Calculations on an isolated system of one neutral hydrogen atom and one neutral nitrogen atom (lowest electronic state found, relative to the separated-atom limit) with scalar-relativistic LDA (remark: not checked against measurements) yield a V(r = 0.05 Å) of 1541.0 eV, a V(r = 0.07 Å) of 1000.8 eV, a V(r = 0.1 Å) of 616.5 eV, a V(r = 0.125 Å) of 447.6 eV, a V(r = 0.15 Å) of 340.0 eV and a V(r = 0.2 Å) of 212.2 eV.